{"compound": "NiAgAl2", "space_group": "Fm-3m", "method": "DFT-LDA", "density of states within about 0.2 eV of the Fermi level [states/eV per atom]": 0.222, "mean Fermi velocity [10⁵ m/s]": 11.11}
{"compound": "CSe2", "space_group": "Pnma", "method": "r2SCAN+D3(BJ)", "computed smallest direct gap [eV]": 2.488}
{"compound": "Hf4RhCu", "space_group": "Cmmm", "method": "DFT-LDA", "volume [Å³ per atom]": 18}
{"compound": "MgBe3S3Se", "space_group": "Pmm2", "system": "lattice parameters set to CdBe3S3Se values", "method": "DFT (r2SCAN)", "shear modulus (Hill average) [GPa]": 44.36, "Young's modulus (Hill average) [GPa]": 110.7, "Poisson's ratio (Hill average)": 0.248, "longitudinal speed of sound in a polycrystal [km/s]": 7.022, "transverse speed of sound in a polycrystal [km/s]": 4.067}
{"compound": "Zr2VAl3", "space_group": "R-3m", "system": "ferromagnetic order", "method": "DFT (PBEsol)", "lattice constant a [Å]": 5.279, "lattice constant c [Å]": 12.87, "density [g/cm³]": 5.042, "mean distance to the nearest neighbour [Å]": 2.768}
{"compound": "Ca4Zn2Al", "space_group": "R-3m", "method": "DFT (PBEsol)", "density of states within about 0.2 eV of the Fermi level [states/eV per atom]": 0.734}
{"compound": "Co2In3MnS8", "space_group": "R-3m", "method": "SevenNet-l3i5 (machine-learned potential)", "bulk modulus [GPa]": 66}
{"compound": "AgAu2Al3In", "space_group": "Amm2", "method": "hybrid DFT (HSE06)", "density of states within about 0.4 eV of the Fermi level [states/eV per atom]": 0.325}
{"compound": "IrSi2", "space_group": "Fm-3m", "method": "WC", "bulk modulus [GPa]": 191}
{"compound": "Na2ScSbSe4", "space_group": "P2/m", "method": "DFT (PBEsol)", "elastic Debye temperature [K]": 273.9}
{"compound": "Ga6AlAsSb6", "space_group": "R3m", "method": "PET-OMAD-S (machine-learned potential)", "lowest optical phonon at the zone centre (negative if imaginary) [cm⁻¹]": 25.52}
{"compound": "AlAsSSe3", "space_group": "P1", "method": "HISS", "computed smallest direct gap [eV]": 2.646}
{"compound": "LuF3", "space_group": "P63/m", "method": "PET-OMat-S+D3(BJ) (machine-learned potential)", "shear modulus (Hill average) [GPa]": 44.01, "Young's modulus (Hill average) [GPa]": 112.6, "elastic constant C11 [GPa]": 119.1, "elastic constant C12 [GPa]": 62.15, "elastic constant C13 [GPa]": 55.11, "elastic constant C33 [GPa]": 195.1}
{"compound": "C12H4F4Cl2O2", "space_group": "P-1", "method": "r2SCAN+D3(BJ)", "longest distance from C to its first shell of neighbours [Å]": 1.389}
{"compound": "Sn2ZnSSe2", "space_group": "Cmc2_1", "system": "lattice parameters set to Cd2ZnSSe2 values", "method": "hybrid DFT (HSE06)", "computed band gap [eV]": 0.0}
{"compound": "MnSe", "space_group": "P-3m1", "method": "rev-vdW-DF2+SOC", "remark": "not the ground state", "density of states within about 0.2 eV of the Fermi level [states/eV per atom]": 0.809, "largest spin moment on one atom [μB]": 2.320, "largest orbital moment on one atom, in size [μB]": 0.025}
{"compound": "CsSnBiBr6", "space_group": "P312", "method": "hybrid DFT (HSE06)", "computed band gap [eV]": 3.3}
{"compound": "InSbSSe2", "space_group": "P3m1", "method": "hybrid DFT (HSE06)", "computed smallest direct gap [eV]": 0.908}
{"compound": "C6H22Br4N2Sn", "space_group": "P-1", "method": "mBEEF", "remark": "doubtful: it includes the strain energy of another functional's geometry", "formation energy [eV per atom]": -0.3}
{"compound": "BeNa2GeS4", "space_group": "I-4", "system": "on the lattice of BeAg2GeS4", "method": "DFT (PBEsol)", "electron effective mass [electron masses]": 1.54}
{"compound": "Ba6SnO8", "space_group": "Fm-3m", "method": "hybrid DFT (HSE06)", "longitudinal speed of sound in a polycrystal [km/s]": 4.786, "transverse speed of sound in a polycrystal [km/s]": 2.606, "elastic Debye temperature [K]": 315.2}
{"compound": "Mg3CdPbO6", "space_group": "R3m", "method": "DFT (r2SCAN)", "density of states within about 0.4 eV of the Fermi level [states/eV per atom]": 0.377}
{"compound": "TiW2CrN4", "space_group": "P3m1", "system": "P3m1 site ordering, fraction of unlike pairs = 14%", "method": "DFT (PBEsol)", "density of states within about 0.4 eV of the Fermi level [states/eV per atom]": 0.509, "energy relative to the P3m1 order with 9% unlike pairs [meV/atom]": -39.81}
{"compound": "Ir7In", "space_group": "Fm-3m", "system": "lattice parameters set to Pt7In values", "method": "TASK", "computed band gap [eV]": 0.0}